| crystal | system | theory | remark | result |
|---|---|---|---|---|
| near-interfacial V_O defect with one H atom added, a-SiO₂ on a-InGaZnO₄, model #2 | within non-crystalline SiO₂, 1.8 Å from interface no. 2 | HISS | one site in one model; the passivant doesn't stay bonded at the defect; includes a wider rearrangement of the stack; its depth differs with its charge; the same calculation in HSE06 missed its lab check | defect level (+3/+1) above E_V of a-InGaZnO₄ 2.57 eV |
| an O vacancy near the interface of amorphous Al2O3 on amorphous InGaZnO4 | 2.0 Å into the amorphous Al2O3 from interface 1, at a site bonded to 2 Al + 1 In | HISS | one site in one model; one charge is only metastable; a lower structure may be missing; the same calculation in HSE06 missed its lab check | defect level (+2/+1) above E_V of a-InGaZnO₄ 4.22 eV; defect level (+2/0) above E_V of a-InGaZnO₄ 3.57 eV |